V2Sn3S6Se4 [P3m1] was studied in r2SCAN+D3(BJ), where its spin polarisation near the Fermi level equals 69.53 % and its maximum atom-resolved spin moment equals 1.397 μB.

Within LDA, molybdenum disulfide [Pa-3] (under 2 GPa) (remark: doubtful) is found to have a spin polarisation near the Fermi level of 2.82 %.

Within r2SCAN+rVV10, CoAu3 [Pm-3m] (remark: not the ground state; doubtful) is found to have a spin polarisation near the Fermi level of -19.85 %.

Al4Co5 [I4/mmm] (at the lattice parameters of Fe4Co5) was studied in HSE06 (remark: doubtful), where its spin polarisation near the Fermi level equals 41.94 %.